(OH + H)/Ge(100)-(2×1) (one pair per dimer, all OH on one side of the row), Sn atom (in C6H18N3Sn; bonded to 3 N, and to O of the surface) of the adsorbed product of the step O-H* + Sn(NMe2)4 → O-Sn(NMe2)3* + HNMe2, surface coverage 0.78 nm⁻²; r2SCAN on r2SCAN+rVV10 geometries (remark: the product may have lower forms); Bader charge of Sn (ground state) 2.17 e